Computed values

At the HSE06+D3 level, W3S2Se2Te2 [P3m1] (at 1 GPa) shows an a-axis length of 3.285 Å, a c-axis length of 20.04 Å, a theoretical density of 9.124 g/cc, a mean NN distance of 2.505 Å, a minimum first-shell distance around W of 2.405 Å and a maximum first-shell W–neighbour separation r_max of 2.687 Å.
According to rVV10, C22Br14 [C2/m] has a ΔHf of 0.12 eV atom⁻¹.
According to MACE-MPA-0 (machine-learned potential), tetragonal Ni-Ir-Co compound Ni6IrCo [P4/mmm] has a lowest optical phonon frequency at Γ (imaginary shown as negative) of 113.8 cm-1.
At the HSE06+D3 level, rhombohedral CS14 [R-3m] (at 1 GPa) shows a calculated Eg (direct) of 3.605 eV.